First-principles data

With DFT (PBEsol), we obtain for a (11-20) slab of CuPt-ordered In₂AsSb (8.9 Å thick) an ionisation energy of 4.75 eV.
Calculations on the (0001) surface of Ga3NO3 [P63/m] (7.8 Å film) with HSE06@PBE yield an ionisation energy of 6.32 eV.
With HSE06@PBE, we obtain for a (100) slab of monoclinic gallium oxide (18.2 Å thick) an ionisation energy of 8.38 eV.
Calculations on a (100) slab of ZrTiO₄ (zirconium titanate) [C2/m] (12.1 Å thick) with revPBE yield an ionisation energy of 7.24 eV.
With DFT-LDA, we obtain for a sheet of In₃GaSe₃S (remark: doubtful) an ionisation energy of 6.31 eV.
Calculations on a (010) slab of monoclinic calcium carbide-II (8.2 Å thick) with r2SCAN meta-GGA yield an ionisation energy of 5.56 eV.
With DFT (PBE), we obtain for a (110) slab of YScInN₃ [I4mm] (4.7 Å thick) an ionisation energy of 3.58 eV.
With DFT (PBE), we obtain for a (11-20) slab of Al₃N₂As [P3m1] (8.2 Å thick) an ionisation energy of 4.01 eV.
Calculations on a sheet of GeP (germanium phosphide) [C2/m] (1 monolayer) with DFT-LDA yield an ionisation energy of 5.79 eV.
Calculations on a (11-20) slab of wurtzite SiGe (H-capped slab of thickness 9.9 Å) with DFT (PBE) yield an ionisation energy of 4.62 eV.
With DFT (PBE), we obtain for a (11-20) slab of GaAlAsSb [P3m1] (4.2 Å thick) an ionisation energy of 5.35 eV.
With revPBE, we obtain for the (110) surface of chalcopyrite AgGaS2 [I-42d] (8.0 Å film) an ionisation energy of 5.84 eV.
With PBE+D4, we obtain for a (100) slab of Ga₄AlP₅ [Imm2] (5.8 Å thick) an ionisation energy of 5.62 eV.
With DFT-LDA, we obtain for a (010) slab of SnGeSb₂Te₅ [Cm] (6.2 Å thick) an ionisation energy of 4.66 eV.
Calculations on a (100) slab of Si₃C₂Ge [C2] (5.0 Å thick) with HSE06@PBE yield an ionisation energy of 4.45 eV.
Calculations on a (100) slab of Sr₄CuCoN₄ [C2/m] (18.6 Å thick) with DFT (PBEsol) yield an ionisation energy of 2.01 eV.
Calculations on a (100) slab of HfZrO₄ (HZO) [P2₁] (10.1 Å thick) with PW91 yield an ionisation energy of 7.13 eV.
Calculations on a (11-20) slab of YSc₂AlN₄ [R3m] (7.9 Å thick) with DFT-LDA yield an ionisation energy of 3.48 eV.
Calculations on a (001) slab of monoclinic zirconia [P2₁/c] (7.8 Å thick) with DFT (PBEsol) yield an ionisation energy of 7.17 eV.
In experiments on SiO2 (amorphous), the ionisation energy is 9.4 eV. Calculations on a (0001) slab of quartz (silica) [P3₂21] (9.1 Å thick) with r2SCAN+D4 yield an ionisation energy of 8.70 eV.
Calculations on a (110) slab of Ba₂YTaO₆ (barium yttrium tantalate) [Fm-3m] (6.0 Å thick) with DFT (PBEsol) yield an ionisation energy of 5.05 eV.
With DFT (PBEsol), we obtain for a (100) slab of In₂BSb₃ [Imm2] (6.3 Å thick) an ionisation energy of 4.47 eV.
When SrF2 (Fm-3m) is measured, the ionisation energy is 10.96 eV (printed as work function, counted from valence band top). Calculations on the (110) surface of cubic SrF2 [Fm-3m] (10.2 Å film) with DFT (PBEsol) yield an ionisation energy of 6.48 eV.
Calculations on a (11-20) slab of SrGaAl₂As [P3m1] (4.2 Å thick) with DFT-LDA yield an ionisation energy of 4.09 eV.
Calculations on a (11-20) slab of Mg₂PCl [P-6m2] (6.7 Å thick) with DFT-LDA yield an ionisation energy of 5.15 eV.
When PbTe (Fm-3m) is measured, the ionisation energy is 5 eV (photoemission threshold). With MS2, we obtain for the (110) surface of rock-salt PbTe [Fm-3m] (11.6 Å film) an ionisation energy of 4.73 eV.
Calculations on a sheet of Na2ReBr6 with HSE06 hybrid DFT yield an ionisation energy of 7.52 eV.
With AM05, we obtain for a (100) slab of polar orthorhombic hafnium oxide [Pca2₁] (10.4 Å thick) an ionisation energy of 6.98 eV.
Experimentally, BaTe (cubic, Fm-3m) has an ionisation energy of 4.8 eV (298 K, photoelectric threshold). Calculations on the (110) surface of rock-salt BaTe [Fm-3m] (12.5 Å film) with revPBE+D3(BJ) yield an ionisation energy of 3.76 eV.
With DFT (PBE), we obtain for the (11-20) surface of Sr2OS [R-3m] (7.9 Å film) an ionisation energy of 4.20 eV.
With PW91, we obtain for a (110) slab of tetragonal zircon bismuth vanadate [I4₁/amd] (5.2 Å thick) an ionisation energy of 7.65 eV.
Calculations on a (001) film of Na₃PS₄ (sodium thiophosphate) (about 14 Å thick, orientation given in the ordered crystal's axes, with oxygen in place of the outermost sulfur) with DFT (PBEsol) yield an ionisation energy of 4.88 eV.